Computed values

At the DFT (PBEsol) level, monoclinic InAl₃SbAs₃ (Pm, #6) (remark: without LO-TO splitting) shows a highest phonon wavenumber at q = 0 (without LO–TO splitting) of 349 cm-1.
At the PET-OMAD-S (machine-learned potential) level, ZrSSe (Pnma) (remark: without LO-TO splitting) shows a highest phonon wavenumber at q = 0 (without LO–TO splitting) of 308 cm-1.